First-principles data

formula & symmetry & system & method & remark & result \\
\hline
Cd$_4$OF$_6$ & No. 137 & positive charge carriers (holes) & r2SCAN + spin-orbit coupling & The holes are so heavy that they may hop rather than move in bands, which the calculation assumes & highest power factor normalised by the relaxation time at 300 K 13 ×10¹⁰ W/(m K² s); highest power factor normalised by the relaxation time at 600 K 13 ×10¹⁰ W/(m K² s); highest power factor normalised by the relaxation time at 900 K 12 ×10¹⁰ W/(m K² s) \\
Cu$_2$TiS$_3$ & No. 12 & conduction-band electrons & HSE06 + spin-orbit coupling & - & highest power factor normalised by the relaxation time at 300 K 8.3 ×10¹⁰ W/(m K² s); highest power factor normalised by the relaxation time at 600 K 18 ×10¹⁰ W/(m K² s); highest power factor normalised by the relaxation time at 900 K 23 ×10¹⁰ W/(m K² s) \\
TbP & Fm-3m & holes & HSE06 & - & highest power factor normalised by the relaxation time at 300 K 2.7 ×10¹⁰ W/(m K² s); highest power factor normalised by the relaxation time at 600 K 8.1 ×10¹⁰ W/(m K² s); highest power factor normalised by the relaxation time at 900 K 14 ×10¹⁰ W/(m K² s) \\
Sc2MoO6 & P42/mnm & electrons & HSE06 + spin-orbit coupling & - & highest power factor normalised by the relaxation time at 300 K 9.7 ×10¹⁰ W/(m K² s); highest power factor normalised by the relaxation time at 600 K 19 ×10¹⁰ W/(m K² s); highest power factor normalised by the relaxation time at 900 K 23 ×10¹⁰ W/(m K² s) \\
Ag2HfTeO6 & R3 & electrons & r2SCAN + spin-orbit coupling & - & highest power factor normalised by the relaxation time at 300 K 2.5 ×10¹⁰ W/(m K² s); highest power factor normalised by the relaxation time at 600 K 6.9 ×10¹⁰ W/(m K² s); highest power factor normalised by the relaxation time at 900 K 12 ×10¹⁰ W/(m K² s) \\
mullite-type Bi$_2$Ga$_4$O$_9$ & - & conduction-band electrons & r2SCAN + spin-orbit coupling & - & highest power factor normalised by the relaxation time at 300 K 4.0 ×10¹⁰ W/(m K² s); highest power factor normalised by the relaxation time at 600 K 12 ×10¹⁰ W/(m K² s); highest power factor normalised by the relaxation time at 900 K 20 ×10¹⁰ W/(m K² s) \\
rhodium triantimonide & No. 204 & conduction-band electrons & r2SCAN + spin-orbit coupling & The undoped crystal's own electrons and holes change the coefficient by 10 μV/K or more up to 10¹⁹ per cm³ at 300 K, up to 10²⁰ at 600 K and up to 10²⁰ at 900 K, and the second set's often at heavier doping and lower temperature too. Those values, of which some even have their sign reversed, hang on the gap, and on giving electrons and holes the same relaxation time. HSE06 gives these bands a gap of 0.09 eV & highest power factor normalised by the relaxation time at 300 K 21 ×10¹⁰ W/(m K² s); highest power factor normalised by the relaxation time at 600 K 38 ×10¹⁰ W/(m K² s); highest power factor normalised by the relaxation time at 900 K 57 ×10¹⁰ W/(m K² s) \\
SrCa$_6$O(PO$_4$)$_4$ & No. 166 & conduction-band electrons & r2SCAN + spin-orbit coupling & - & highest power factor normalised by the relaxation time at 300 K 3.1 ×10¹⁰ W/(m K² s); highest power factor normalised by the relaxation time at 600 K 8.1 ×10¹⁰ W/(m K² s); highest power factor normalised by the relaxation time at 900 K 13 ×10¹⁰ W/(m K² s) \\
Ca$_3$Ge$_2$As$_4$ & No. 14 & positive charge carriers (holes) & r2SCAN + spin-orbit coupling & The undoped crystal's own electrons and holes change the coefficient by 10 μV/K or more up to 10¹⁸ per cm³ at 900 K, and the second set's often at heavier doping and lower temperature too. Those values hang on the gap, and on giving electrons and holes the same relaxation time. r2SCAN usually makes a gap too narrow. In the DFT code and without spin-orbit coupling, HSE06 gives these bands a gap of 1.22 eV & highest power factor normalised by the relaxation time at 300 K 3.0 ×10¹⁰ W/(m K² s); highest power factor normalised by the relaxation time at 600 K 7.5 ×10¹⁰ W/(m K² s); highest power factor normalised by the relaxation time at 900 K 13 ×10¹⁰ W/(m K² s) \\
Sr$_7$Sn(BO$_3$)$_6$ & No. 148 & positive charge carriers (holes) & r2SCAN + spin-orbit coupling & The holes are so heavy that they may hop rather than move in bands, which the calculation assumes & highest power factor normalised by the relaxation time at 300 K 4.6 ×10¹⁰ W/(m K² s); highest power factor normalised by the relaxation time at 600 K 5.7 ×10¹⁰ W/(m K² s); highest power factor normalised by the relaxation time at 900 K 5.7 ×10¹⁰ W/(m K² s) \\
TmCuPb & No. 186 & conduction-band electrons & HSE06 & - & highest power factor normalised by the relaxation time at 300 K 1.5 ×10¹⁰ W/(m K² s); highest power factor normalised by the relaxation time at 600 K 5.9 ×10¹⁰ W/(m K² s); highest power factor normalised by the relaxation time at 900 K 12 ×10¹⁰ W/(m K² s) \\
InGeTe$_3$ & No. 162 & positive charge carriers (holes) & r2SCAN + spin-orbit coupling & The undoped crystal's own electrons and holes change the coefficient by 10 μV/K or more up to 10¹⁸ per cm³ at 600 K and up to 10¹⁹ at 900 K, and the second set's often at heavier doping and lower temperature too. Those values, of which some even have their sign reversed, hang on the gap, and on giving electrons and holes the same relaxation time. r2SCAN usually makes a gap too narrow. HSE06 gives these bands a gap of 0.78 eV & maximum PF/τ at 300 K with a Seebeck coefficient of at least 100 μV/K in magnitude 11 ×10¹⁰ W/(m K² s) \\
pyrochlore lanthanum dititanate & No. 227 & conduction-band electrons & r2SCAN + spin-orbit coupling & - & highest power factor normalised by the relaxation time at 300 K 13 ×10¹⁰ W/(m K² s); highest power factor normalised by the relaxation time at 600 K 31 ×10¹⁰ W/(m K² s); highest power factor normalised by the relaxation time at 900 K 37 ×10¹⁰ W/(m K² s) \\
BiSiTe$_3$ & No. 148 & conduction-band electrons & r2SCAN + spin-orbit coupling & The undoped crystal's own electrons and holes change the coefficient by 10 μV/K or more up to 10¹⁸ per cm³ at 600 K and up to 10¹⁹ at 900 K, and the second set's often at heavier doping and lower temperature too. Those values hang on the gap, and on giving electrons and holes the same relaxation time. r2SCAN usually makes a gap too narrow. HSE06 gives these bands a gap of 0.39 eV & maximum PF/τ at 300 K with a Seebeck coefficient of at least 100 μV/K in magnitude 2.4 ×10¹⁰ W/(m K² s); maximum PF/τ at 600 K with a Seebeck coefficient of at least 100 μV/K in magnitude 12 ×10¹⁰ W/(m K² s) \\
Rb2Mg(H2P2O7)2·2H2O & P-1 & electrons & HSE06 + spin-orbit coupling & - & highest power factor normalised by the relaxation time at 300 K 3.0 ×10¹⁰ W/(m K² s); highest power factor normalised by the relaxation time at 600 K 8.3 ×10¹⁰ W/(m K² s); highest power factor normalised by the relaxation time at 900 K 15 ×10¹⁰ W/(m K² s) \\
K$_2$PdSe$_2$ & No. 71 & conduction-band electrons & HSE06 + spin-orbit coupling & - & highest power factor normalised by the relaxation time at 300 K 24 ×10¹⁰ W/(m K² s); highest power factor normalised by the relaxation time at 600 K 48 ×10¹⁰ W/(m K² s); highest power factor normalised by the relaxation time at 900 K 70 ×10¹⁰ W/(m K² s) \\